Calculated properties

compound & symmetry & functional & stiffness matrix element C44 [GPa] & Poisson's ratio (Voigt–Reuss–Hill average) & longitudinal sound velocity vl (polycrystalline) [km s⁻¹] & speed of sound (shear waves, polycrystal) [km s⁻¹] & elastic Debye temperature θD [K] \\
\hline
SrCoNi4 & P-6m2 & PET-OMat-S (machine-learned potential) & 56.05 & 0.312 & 4.833 & 2.528 & 345.3 \\